Simulation summary

At the rev-vdW-DF2 level, solid Sn(tBu)2(OAc)2 (molecular crystal, space group P21/c, 4 formula units per primitive cell) shows a mean Sn-O bond length of 2.163 Å, a mean Sn-C bond length of 2.214 Å, a shortest intermolecular O-H contact of 2.43 Å, a shortest intermolecular C-H contact of 2.89 Å and a shortest intermolecular H-H contact of 2.33 Å.
According to rev-vdW-DF2, solid Sn(C9H18NO)(hmds) (C9H18NO has SMILES CC(C)(C)N=C([O-])C(C)(C)C) (molecular crystal, space group P21/c, 4 formula units per primitive cell) has a mean Sn-O bond length of 2.227 Å, a mean Sn-N bond length of 2.234 Å, a shortest intermolecular H-H contact of 2.10 Å, a shortest intermolecular C-H contact of 2.81 Å, a shortest intermolecular Si-H contact of 3.40 Å and a shortest intermolecular Sn-O contact of 3.02 Å.